DFT results

missing O atom near the interface of amorphous HfO₂ with amorphous Al₂O₃, 5.5 Å into the amorphous HfO2 from interface 1, at a site bonded to 3 Hf by HISS (remark: one site in one model; a metastable level in HSE06; not converged with the cell's size; a lower structure may be missing; the same calculation in HSE06 missed its lab check) -> defect level (+2/+1) above EV of a-HfO₂ 5.26 eV
interstitial H near the HfO₂–InAs(001) interface (In-terminated InAs), 1.8 Å into the InAs from interface 1, the upper cation-terminated (001) face of InAs against HfO2, bonded to 1 O at charge +1, bonded to 1 In at charge -1 by HSE06 hybrid DFT (remark: one site in one model; one charge is only metastable; its depth differs with its charge; this method missed its lab check) -> defect level (+1/-1) above EV of a-HfO₂ 3.83 eV, (+1/-1) charge transition level below the CBM of amorphous HfO₂ 1.72 eV
W vacancy near the interface of amorphous HfO₂ on monolayer WSe₂, 3.2 Å into the monolayer WSe2 from interface 1, at a site bonded to 6 Se by HSE06+D3(BJ) (remark: one site in one model; the carrier is trapped on other atoms nearby; the defect moves or rebonds away from this site; this method missed its lab check) -> defect level (+1/-1) above EV of a-HfO₂ 2.98 eV, (+1/-1) charge transition level below the CBM of amorphous HfO₂ 2.57 eV
V_O + NH complex near the a-HfO₂/a-SiO₂ interface, 0.3 Å into the amorphous HfO2 from interface 1 by r2SCAN meta-GGA (remark: one site in one model; one charge is only metastable; the glass itself may hold the carrier; the same calculation in HSE06 missed its lab check) -> defect level (0/-1) above EV of a-HfO₂ 4.53 eV
an N vacancy near the interface of HfO2 on GaN(0001), 0.9 Å into the GaN from interface 2, the N face, (000-1), of GaN against HfO2, at a site bonded to 3 Ga + 1 Hf by HSE06 hybrid DFT (remark: one site in one model; a metastable level; the defect moves or rebonds away from this site; includes a wider rearrangement of the stack; this method missed its lab check) -> defect level (+2/+1) above EV of a-HfO₂ 3.66 eV, (+2/+1) charge transition level below the CBM of amorphous HfO₂ 1.90 eV
a Si vacancy near the interface of HfO2 on Si(001), 8.5 Å into the Si from interface 2, the lower (001) face of Si against HfO2, at a site bonded to 4 Si by HSE06 hybrid DFT (remark: one site in one model; a nearby site is lower; a lower state of another sort isn't counted; this method missed its lab check) -> defect level (-1/-2) above EV of a-HfO₂ 3.84 eV, (-1/-2) charge transition level below the CBM of amorphous HfO₂ 1.72 eV
interstitial H atom in the vicinity of the a-La₂O₃/a-HfO₂ interface, 0.1 Å into the amorphous La2O3 from interface 1, bonded to 1 O at charge +1, bonded to 1 Hf + 2 La at charge -1 by HSE06 hybrid DFT (remark: one site in one model; a metastable level; the H stays a proton, with its electrons on the stack's own atoms; this method missed its lab check) -> defect level (0/-1) above EV of a-HfO₂ 2.70 eV, (0/-1) charge transition level below the CBM of amorphous HfO₂ 2.86 eV